DFT results

With r2SCAN, we obtain for Ga on As's site next to S on As's site in zinc-blende GaAs [F-43m] (charge -1) (remark: such values missed their lab check, which had only other elements; one k-point can split like atoms by about 0.3 eV) an initial-state Ga 2p binding-energy shift from the perfect crystal (one atom 1.4 Å from the defect's centre) of -0.55 eV, an initial-state Ga 2p binding-energy shift from the perfect crystal (one atom 2.0 Å from the defect's centre) of -2.30 eV, an initial-state Ga 2p binding-energy shift from the perfect crystal (mean over 2 atoms 3.1 Å from the defect's centre, the lower in value of 2 sorts there) of -1.01 eV, an initial-state Ga 2p binding-energy shift from the perfect crystal (mean over 2 atoms 3.1 Å from the defect's centre, the higher in value of 2 sorts there) of 0.30 eV, an initial-state Ga 2p binding-energy shift from the perfect crystal (one atom 4.2 Å from the defect's centre, the lower in value of 2 sorts there) of -0.97 eV and an initial-state Ga 2p binding-energy shift from the perfect crystal (one atom 4.2 Å from the defect's centre, the higher in value of 2 sorts there) of 0.31 eV.